First-principles data

wurtzite ZnO with Be on 8.33% of the cation sites, (0001) film at +3% biaxial strain, one quasi-random Zn44Be4O48 cell, uniform polarization reversal through the layered hexagonal structure
functional: r2SCAN+rVV10
remark: not checked against measurements
switching barrier: 126.9 meV per formula unit
energy of the reversed state relative to the start, with the dopants left in place: 0.1 meV per formula unit
spontaneous polarization (half the charge switched along c): 75.0 μC/cm²

(Zn, Hf)-codoped w-AlN with Zn on 8.33% and Hf on 8.33% of cation sites, (0001) film at 0% biaxial strain, one quasi-random Al40Zn4Hf4N48 cell, lowest unconstrained path found for polarization reversal in 48 formula units
functional: HSE06 on r2SCAN+rVV10 geometries
remark: not checked against measurements
switching barrier: 80.1 meV per formula unit

substoichiometric polar Pca2_1 Hf₀.₅Zr₀.₅O₂ with uncompensated oxygen vacancies occupying 3.12% of the O sublattice, (001) film at -2% biaxial strain, one quasi-random Hf16Zr16O62 cell, uniform polarization reversal through the tetragonal structure
functional: DFT (PBEsol)
remark: not checked against measurements
switching barrier: 61.1 meV per formula unit
energy of the reversed state relative to the start, with the dopants left in place: 0.7 meV per formula unit
spontaneous polarization (half the charge switched along c): 62.0 μC/cm²

polar orthorhombic (Pca21) Hf₀.₅Zr₀.₅O₂ with Er on 6.25% of the cation sites and compensating vacancies on 1.56% of the O sites, (001) film at 0% biaxial strain, one quasi-random Hf15Zr15Er2O63 cell, uniform polarization reversal through the tetragonal structure
functional: r2SCAN+rVV10
remark: not checked against measurements
switching barrier: 47.3 meV per formula unit
energy of the reversed state relative to the start, with the dopants left in place: 14.6 meV per formula unit
spontaneous polarization (half the charge switched along c): 48.9 μC/cm²

polar orthorhombic (Pca21) Hf0.5Zr0.5O2 with Sc on 12.5% of the cation sites and compensating vacancies on 3.12% of the O sites, (001) film at -2% biaxial strain, one quasi-random Hf14Zr14Sc4O62 cell, uniform polarization reversal through the tetragonal structure
functional: DFT (LDA)
remark: not checked against measurements; the polar phase is strongly distorted
switching barrier: 18.4 meV per formula unit
energy of the reversed state relative to the start, with the dopants left in place: 14.6 meV per formula unit
spontaneous polarization (half the charge switched along c): 41.0 μC/cm²

polar orthorhombic (Pca21) ZrO2 with Ga on 6.25% of the cation sites and compensating vacancies on 1.56% of the O sites, (111) film at +1% biaxial strain, one quasi-random Zr30Ga2O63 cell, uniform polarization reversal with oxygen crossing the cation planes, through Pbcm
functional: DFT (PBEsol)
remark: not checked against measurements
switching barrier: 137.7 meV per formula unit
energy of the reversed state relative to the start, with the dopants left in place: 11.3 meV per formula unit
spontaneous polarization (half the charge switched along c): 72.1 μC/cm²

polar orthorhombic (Pca21) HfO₂ with Sc on 12.5% of the cation sites and compensating vacancies on 3.12% of the O sites, (111) film at -2% biaxial strain, one quasi-random Hf28Sc4O62 cell, uniform polarization reversal with oxygen crossing the cation planes, through Pbcm
functional: r2SCAN+rVV10
remark: not checked against measurements; includes an atom's hop to another site
switching barrier: 164.2 meV per formula unit
energy of the reversed state relative to the start, with the dopants left in place: 7.0 meV per formula unit
spontaneous polarization (half the charge switched along c): 72.2 μC/cm²
spontaneous polarization (normal to the film): 43.1 μC/cm²

polar orthorhombic (Pca21) Hf0.5Zr0.5O2 with Lu on 6.25% of the cation sites and compensating vacancies on 1.56% of the O sites, (001) film at 0% biaxial strain, one quasi-random Hf15Zr15Lu2O63 cell, uniform polarization reversal through the tetragonal structure
functional: DFT (r2SCAN)
remark: not checked against measurements
switching barrier: 49.8 meV per formula unit
energy of the reversed state relative to the start, with the dopants left in place: 11.0 meV per formula unit
spontaneous polarization (half the charge switched along c): 47.7 μC/cm²

(Zn, Hf)-codoped w-Al₀.₇₅Sc₀.₂₅N with Zn on 4.17% and Hf on 4.17% of cation sites, stress-free, one quasi-random Al32Sc12Hf2Zn2N48 cell, lowest unconstrained path found for polarization reversal in 48 formula units
functional: DFT (PBEsol)
remark: not checked against measurements
switching barrier: 64.7 meV per formula unit

polar orthorhombic (Pca21) Hf₀.₅Zr₀.₅O₂ with Y on 12.5% of the cation sites and W on 6.25% of the cation sites, stress-free, one quasi-random Hf13Zr13Y4W2O64 cell, lowest unconstrained path found for polarization reversal in 32 formula units
functional: HSE06 on r2SCAN+rVV10 geometries
remark: not checked against measurements
switching barrier: 10.2 meV per formula unit

(Mg, Hf)-codoped w-AlN with Mg on 16.7% and Hf on 16.7% of cation sites, (0001) film at -2% biaxial strain, one quasi-random Al32Mg8Hf8N48 cell, uniform polarization reversal through the layered hexagonal structure
functional: r2SCAN+rVV10
remark: not checked against measurements
switching barrier: 401.1 meV per formula unit
energy of the reversed state relative to the start, with the dopants left in place: -6.0 meV per formula unit
spontaneous polarization (half the charge switched along c): 128.4 μC/cm²

(Be, Zr)-codoped w-GaN with Be on 4.17% and Zr on 4.17% of cation sites, stress-free, one quasi-random Ga44Be2Zr2N48 cell, uniform polarization reversal through the layered hexagonal structure
functional: r2SCAN+rVV10
remark: not checked against measurements
switching barrier: 429.2 meV per formula unit
energy of the reversed state relative to the start, with the dopants left in place: -1.4 meV per formula unit
spontaneous polarization (half the charge switched along c): 132.8 μC/cm²

Ti-doped polar orthorhombic Hf₀.₅Zr₀.₅O₂ (Pca2₁) with Ti on 12.5% of cation sites, (001) film at 0% biaxial strain, one quasi-random Hf14Zr14Ti4O64 cell, uniform polarization reversal with the polar and spacer layers swapping roles
functional: r2SCAN+rVV10
remark: not checked against measurements
switching barrier: 51.4 meV per formula unit
energy of the reversed state relative to the start, with the dopants left in place: 0.2 meV per formula unit
spontaneous polarization (half the charge switched along c): 52.3 μC/cm²

wurtzite AlN with Ca on 8.33% of the cation sites and Sn on 8.33% of the cation sites, stress-free, one quasi-random Al40Ca4Sn4N48 cell, uniform polarization reversal through the layered hexagonal structure
functional: DFT (LDA)
remark: not checked against measurements
switching barrier: 201.5 meV per formula unit
energy of the reversed state relative to the start, with the dopants left in place: 5.5 meV per formula unit
spontaneous polarization (half the charge switched along c): 128.2 μC/cm²

Mg-substituted wurtzite BeO (8.33% cation-site substitution), stress-free, one quasi-random Be44Mg4O48 cell, lowest unconstrained path found for polarization reversal in 48 formula units
functional: r2SCAN+rVV10
remark: not checked against measurements
switching barrier: 46.4 meV per formula unit

polar orthorhombic (Pca21) HfO₂ with Sr on 6.25% of the cation sites and Mo on 6.25% of the cation sites, stress-free, one quasi-random Hf28Sr2Mo2O64 cell, uniform polarization reversal with the polar and spacer layers swapping roles
functional: DFT (LDA)
remark: not checked against measurements
switching barrier: 40.9 meV per formula unit
energy of the reversed state relative to the start, with the dopants left in place: -5.8 meV per formula unit
spontaneous polarization (half the charge switched along c): 55.9 μC/cm²

ZrO₂ in the polar orthorhombic Pca2_1 phase, (101) film at -1% biaxial strain, uniform polarization reversal through the tetragonal structure
functional: r2SCAN+rVV10
remark: not checked against measurements
switching barrier: 46.3 meV per formula unit
spontaneous polarization (half the charge switched along c): 56.2 μC/cm²
spontaneous polarization (normal to the film): 40.9 μC/cm²

Al,H-codoped polar orthorhombic HfO₂ (Pca2₁) with Al on 3.12% of cation sites and H on 1.56% of anion sites, stress-free, one quasi-random Hf31AlO63H cell, uniform polarization reversal through the tetragonal structure
functional: DFT (r2SCAN)
remark: not checked against measurements; the tetragonal structure is distorted
switching barrier: 74.3 meV per formula unit
energy of the reversed state relative to the start, with the dopants left in place: 15.2 meV per formula unit
spontaneous polarization (half the charge switched along c): 49.8 μC/cm²

Lu-substituted wurtzite GaN (33.3% cation-site substitution), (0001) film at +1% biaxial strain, one quasi-random Ga32Lu16N48 cell, uniform polarization reversal through the layered hexagonal structure
functional: HSE06 on r2SCAN+rVV10 geometries
remark: not checked against measurements
switching barrier: 312.5 meV per formula unit

polar orthorhombic (Pca21) ZrO₂ with Zn on 6.25% of the cation sites and W on 6.25% of the cation sites, stress-free, one quasi-random Zr28Zn2W2O64 cell, lowest unconstrained path found for polarization reversal in 32 formula units
functional: DFT (LDA)
remark: not checked against measurements
switching barrier: 15.7 meV per formula unit

polar orthorhombic (Pca21) ZrO₂ with In on 6.25% of the cation sites and compensating vacancies on 1.56% of the O sites, (111) film at -2% biaxial strain, one quasi-random Zr30In2O63 cell, uniform polarization reversal with oxygen crossing the cation planes, through Pbcm
functional: r2SCAN+rVV10
remark: not checked against measurements
switching barrier: 129.2 meV per formula unit
energy of the reversed state relative to the start, with the dopants left in place: 8.0 meV per formula unit
spontaneous polarization (half the charge switched along c): 66.2 μC/cm²
spontaneous polarization (normal to the film): 39.5 μC/cm²

In-substituted wurtzite GaN (16.7% cation-site substitution), (0001) film at +1% biaxial strain, one quasi-random Ga40In8N48 cell, lowest unconstrained path found for polarization reversal in 48 formula units
functional: DFT (LDA)
remark: not checked against measurements
switching barrier: 113.3 meV per formula unit

Hf₀.₅Zr₀.₅O₂ in the polar orthorhombic Pca2_1 phase, (101) film at -3% biaxial strain, one quasi-random Hf16Zr16O64 cell, uniform polarization reversal with oxygen crossing the cation planes, through Pbcm
functional: DFT (LDA)
remark: not checked against measurements
switching barrier: 106.7 meV per formula unit
spontaneous polarization (half the charge switched along c): 64.3 μC/cm²

(Zn, Ge)-codoped w-GaN with Zn on 4.17% and Ge on 4.17% of cation sites, stress-free, one quasi-random Ga44Zn2Ge2N48 cell, uniform polarization reversal through the layered hexagonal structure
functional: DFT (r2SCAN)
remark: not checked against measurements
switching barrier: 486.0 meV per formula unit
energy of the reversed state relative to the start, with the dopants left in place: 0.5 meV per formula unit
spontaneous polarization (half the charge switched along c): 133.6 μC/cm²